DFT results

gadolinium tungstate (space group Pbcn, orthorhombic) by DFT (r2SCAN) -> rms displacement along one axis at 0 K (Gd) 0.035 Å, rms displacement along one axis at 0 K (W) 0.036 Å, rms displacement along one axis at 0 K (O) 0.076 Å
zinc phosphorus trisulfide (space group C2/m, monoclinic) by r²SCAN+rVV10 -> rms displacement along one axis at 0 K (Zn) 0.055 Å, rms displacement along one axis at 0 K (P) 0.046 Å, rms displacement along one axis at 0 K (S) 0.053 Å
Ag₂MnInS₄ (space group I4̄, tetragonal) by DFT (r2SCAN) -> rms displacement along one axis at 0 K (Ag) 0.054 Å, rms displacement along one axis at 0 K (Mn) 0.051 Å, rms displacement along one axis at 0 K (In) 0.045 Å, rms displacement along one axis at 0 K (S) 0.056 Å
PdVO₄ (space group I4₁md, tetragonal) by DFT (r2SCAN) -> rms displacement along one axis at 0 K (Pd) 0.028 Å, rms displacement along one axis at 0 K (V) 0.043 Å, rms displacement along one axis at 0 K (O) 0.053 Å
MnGa2Te3S (space group P1) by r²SCAN+rVV10 -> rms displacement along one axis at 0 K (Mn) 0.052 Å, rms displacement along one axis at 0 K (Ga) 0.046 Å, rms displacement along one axis at 0 K (Te) 0.041 Å, rms displacement along one axis at 0 K (S) 0.055 Å
lead aluminate (space group Ama2, orthorhombic) by DFT (r2SCAN) -> rms displacement along one axis at 0 K (Pb) 0.036 Å, rms displacement along one axis at 0 K (Al) 0.044 Å, rms displacement along one axis at 0 K (O) 0.060 Å
GeAsS (space group Pnna, orthorhombic) by r²SCAN+rVV10 -> rms displacement along one axis at 0 K (Ge) 0.043 Å, rms displacement along one axis at 0 K (As) 0.044 Å, rms displacement along one axis at 0 K (S) 0.058 Å
TlBiP₂S₆ (space group P2₁, monoclinic) by DFT (r2SCAN) -> rms displacement along one axis at 0 K (Tl) 0.050 Å, rms displacement along one axis at 0 K (Bi) 0.042 Å, rms displacement along one axis at 0 K (P) 0.049 Å, rms displacement along one axis at 0 K (S) 0.059 Å
CuGaTeS (space group I2₁2₁2₁, orthorhombic) by DFT (r2SCAN) -> rms displacement along one axis at 0 K (Cu) 0.053 Å, rms displacement along one axis at 0 K (Ga) 0.044 Å, rms displacement along one axis at 0 K (Te) 0.038 Å, rms displacement along one axis at 0 K (S) 0.051 Å
PdIr₂F₉ (space group P321, trigonal) by DFT (r2SCAN) -> rms displacement along one axis at 0 K (Pd) 0.040 Å, rms displacement along one axis at 0 K (Ir) 0.029 Å, rms displacement along one axis at 0 K (F) 0.065 Å
Hg₂ZnS₃ (space group Cmc2₁, orthorhombic) by DFT (r2SCAN) -> rms displacement along one axis at 0 K (Hg) 0.046 Å, rms displacement along one axis at 0 K (Zn) 0.049 Å, rms displacement along one axis at 0 K (S) 0.052 Å
AgGaGeS4 (space group I-4) by DFT (r2SCAN) -> rms displacement along one axis at 0 K (Ag) 0.052 Å, rms displacement along one axis at 0 K (Ga) 0.044 Å, rms displacement along one axis at 0 K (Ge) 0.042 Å, rms displacement along one axis at 0 K (S) 0.054 Å